r2SCAN ΔSCF on r2SCAN+rVV10 geometries run on clean (111) surface of rhodium, surface Rh atom (bonded to H and 9 Rh; level with the adsorbate-free surface's top heavy atom; one of 2 alike) beside reacted SiH(NMe2)3 (split into C6H18N3Si (on Rh) and H (on Rh)), θ = 1.01 nm⁻² (remark: its lab check passed, but had no case like this; other products may be lower) finished: core-level Rh 3d5/2 binding energy (from the Fermi level, calibrated to one measured line) = 306.74 eV, core-level Rh 3d5/2 binding-energy shift (relative to the substrate's own line) = -0.48 eV, initial-state part of the Rh 3d5/2 shift (relative to the substrate's own line) = -0.54 eV, final-state (screening) part of the Rh 3d5/2 shift (relative to the substrate's own line) = 0.06 eV